hexagonal Mg3La [P6_3/mmc, #194] was studied in DFT-PBEsol, where its energy of formation equals -0.08 eV/atom. Experiment gives Mg3La (DO3, Fm-3m) a formation enthalpy of -51.7 kJ/mol, or -0.134 eV/atom. tetragonal TaSi2C3 [I-4m2, #119] was studied in MS1 (remark: doubtful: it includes the strain energy of another functional's geometry), where its energy of formation equals 0.14 eV/atom. Within PET-MAD-S 1.6+D3(BJ) (machine-learned potential), tetragonal CsKS [P4/nmm, #129] is found to have an energy of formation of -1.35 eV/atom. Within DFT-r2SCAN, orthorhombic Pb2CdS3 [Imm2, #44] is found to have an energy of formation of -0.69 eV/atom. monoclinic Hf4Te5S3 [Cm, #8] was studied in HSE06+D3(BJ) (remark: doubtful: it includes the strain energy of another functional's geometry), where its energy of formation equals -1.28 eV/atom. FeCo2Al8 [Immm] was studied in DFT-PBEsol (remark: not the ground state), where its energy of formation equals -0.34 eV/atom. Within DFT (LDA), BaH2O7Br2 [C2/c] (remark: doubtful: it includes the strain energy of another functional's geometry) is found to have an energy of formation of -1.12 eV/atom. As measured, BaH2O7Br2 (C2/c) has a formation enthalpy of -243.84 kcal/mol (298 K). Within optPBE-vdW, monoclinic PdV2S2Se4 [C2/m, #12] (remark: doubtful: it includes the strain energy of another functional's geometry) is found to have an energy of formation of -0.62 eV/atom.